- Sc2GeS4 (#62), holes: r2SCAN with spin–orbit coupling Seebeck coefficient at 900 K (doping 1e+18 per cm³) 622 μV/K, Seebeck coefficient at 900 K (doping 1e+19 per cm³) 426 μV/K, Seebeck coefficient at 900 K (doping 1e+20 per cm³) 240 μV/K, Seebeck coefficient at 900 K (doping 1e+21 per cm³) 102 μV/K